Carbon replacing oxygen next to strontium replacing hafnium (C_O–Sr_Hf) in HfO2 (space group Pca21) (charge +1, at a 3-fold site of O, C1 symmetry, local vibrational mode: the 2nd highest of 2, an asymmetric O-C-O stretch) was studied in r2SCAN (remark: its lab check passed, but had no case like this), where its harmonic wavenumber equals 976 cm^-1, its harmonic frequency with ¹³C substituted for ¹²C at the defect C atom equals 951 cm^-1 and its harmonic LVM frequency with one ¹⁶O located 1.42 Å from the defect C replaced by ¹⁸O equals 962 cm^-1.

An O atom (neighbours Ga at 1.82 Å (which has 4 O), In at 2.11 Å (6 O), In at 2.14 Å (6 O); 3.88 Å from the defect) at an O vacancy (charge 0; the missing O was bonded to 1 In and 2 Ga; nearest metals Ga at 1.6 Å, Ga at 1.8 Å, In at 2.2 Å, Ga at 3.2 Å and Ga at 3.5 Å) in amorphous In-Ga mixed oxide with a molar In-to-Ga ratio of 1:2 (1 eV broadening, energy scale calibrated to ZnO's measured peak) was studied in r2SCAN with a full core hole (remark: not checked against measurements; a learned potential made the glass), where its O K-edge absorption cross section at the 1st of 3 peaks equals 1.16 Mb, its oxygen K-edge photoabsorption cross section at peak 2 of 3 equals 0.81 Mb and its photoabsorption cross-section σ at the 3rd of 3 O K-edge peaks equals 0.80 Mb.

Within HSE06, magnesium replacing silicon next to phosphorus replacing silicon (Mg_Si–P_Si) in beta-Si3N4 (charge +1, spin 1, about C1 symmetry, nucleus: Si with 4 N at 1.71 to 1.74 Å, 1.74 Å from the atom with the most spin) (remark: the isotropic part lacks core polarization) is found to have a ²⁹Si principal hyperfine coupling constant (smallest in magnitude) of 13.7 MHz, an intermediate-magnitude principal value of the ²⁹Si hyperfine tensor of 13.8 MHz and a ²⁹Si HF tensor principal value A_ii (largest in magnitude) of 14.3 MHz.

the gas-phase ion-pair formation e⁻ + ScCl3(NCMe) → ScCl3⁻ + MeCN⁺ + e⁻ (NCMe: acetonitrile) was studied in CCSD(T)//ωB97X-D3(BJ) (remark: not checked against measurements), where its E_th (thermochemical, 0 K) equals 11.88 eV.

Within rev-vdW-DF2 on r2SCAN+rVV10 geometries, the reaction Hf-O + HBr → Hf-Br + H-O of one molecule with one Hf-O bond in Hf2Si2O5N2 in non-crystalline form (lowest found in a search over such bonds) (remark: the same calculation in r2SCAN+rVV10 missed its lab check on reaction energies; a learned potential made the glass; the search is unsure in glasses with a metal; the attacked bond doesn't fully break) is found to have a reaction energy relative to the gas-phase molecule and the pristine glass (negative = exothermic) of -1.11 eV.

Within r2SCAN on HSE06 geometries, Mg on B's site next to Si on B's site in BN (space group F-43m) (charge +1, spin 1/2, about Cs symmetry, nucleus: B with 4 N at 1.54 to 1.56 Å, 1.54 Å from the atom with the most spin) (remark: in a test radical the isotropic part was over 25% off the all-electron value) is found to have an isotropic component of the boron-11 hyperfine interaction of -16.5 MHz and a ¹¹B anisotropic hyperfine constant b (A∥ = a + 2b) of 1.04 MHz.

An O atom (bonded to 1 In, 1 Ga and 2 Zn at 1.88 to 2.11 Å) in amorphous 2:3:1 indium-gallium-zinc oxide (defect-free, quenched sample 7) was studied in HSE06 on r2SCAN geometries (remark: such values missed their lab check; a learned potential made the glass), where its NQCC C_Q for ¹⁷O equals -1.38 MHz.

Within G0W0@ωB97X-D3(BJ)//ωB97X-D3(BJ), gaseous Ge(OMe)3 (name: trimethoxogermanium) (remark: not checked against measurements) is found to have a binding energy of occupied level 7, counted from the highest, with levels of like energy grouped of 11.7 eV, a binding energy of occupied level 8, counted from the highest, with levels of like energy grouped of 12.4 eV, a binding energy of occupied level 9, counted from the highest, with levels of like energy grouped of 12.8 eV, a binding energy of occupied level 10, counted from the highest, with levels of like energy grouped of 14.9 eV, a binding energy of occupied level 11, counted from the highest, with levels of like energy grouped of 14.9 eV and a binding energy of occupied level 12, counted from the highest, with levels of like energy grouped of 14.9 eV.

Within r2SCAN, an O atom (bonded to 2 In and 1 Zn; to 2 In and 2 Zn without the defect; 1.69 Å from the defect) at an O vacancy (charge +2; the missing O was bonded to 2 In and 2 Zn; nearest metals Zn at 2.1 Å, In at 2.2 Å, In at 2.3 Å, Zn at 2.5 Å and Ga at 2.7 Å) in amorphous phase of InGaZnO4 (3 K/ps quench) (remark: such values missed their lab check; a learned potential made the glass; includes a lasting rearrangement of the glass) is found to have a NQCC C_Q for ¹⁷O of 5.01 MHz and an electric-field-gradient (EFG) asymmetry η of 0.18.

Within r2SCAN+rVV10, the reaction O-H* + ZrBr4 → O-ZrBr3* + HBr (first ligand exchange) on hydroxylated α-Al2O3 (0001) with a bridging OH density of 15.3 nm⁻² (1.37 nm² cell) is found to have a pre-reaction HOMO level of the slab relative to E_vac of -5.57 eV, an E_LUMO of the slab vs. vacuum (before the step) of -0.60 eV, a position of the slab's highest filled level on the vacuum scale following the reaction and release of any volatile product of -7.24 eV and a vacuum-referenced LUMO level of the slab after the step and desorption of any gaseous product of -3.14 eV.

Tin replacing hafnium (Sn_Hf) in zircon-type HfSiO4 (charge +1, spin 1/2, about C1 symmetry, nucleus: Si with 4 O at 1.61 to 1.66 Å, 2.94 Å from the atom with the most spin) was studied in r2SCAN on HSE06 geometries (remark: the isotropic part lacks core polarization), where its isotropic hyperfine constant a(²⁹Si) equals 13.6 MHz and its axial component b of the ²⁹Si hyperfine tensor (A∥ = a + 2b) equals -0.51 MHz.

Within ωB97M-V//ωB97X-D3(BJ), the gas-phase protolysis TiCp(OH)2Cl + H2O → TiCp(OH)3 + HCl (remark: this method missed its lab check on transition metals' reaction enthalpies) is found to have a ΔH_r(T = 298 K) of 40.3 kJ mol⁻¹, a Gibbs free energy of the products relative to the reactants at 100 °C and 1 bar of 41.8 kJ mol⁻¹, a Gibbs free energy of the products relative to the reactants at 200 °C and 1 bar of 42.0 kJ mol⁻¹, a Gibbs free energy of the products relative to the reactants at 300 °C and 1 bar of 42.0 kJ mol⁻¹ and a Gibbs free energy of the products relative to the reactants at 400 °C and 1 bar of 41.9 kJ mol⁻¹.